Computed values

sodium tantalum niobium oxide Na₂TaNbO₆ [Pmm2, No. 25], at 6 GPa by SevenNet-0 (machine-learned potential) → atomic volume 12.4 A^3/atom
NaLaZr2O6 [I-42m], +1% biaxial strain in the (001) plane by PBE → strain-induced change in total energy 2.123 meV per atom, mean in-plane normal stress in the tension-positive convention 2.627 GPa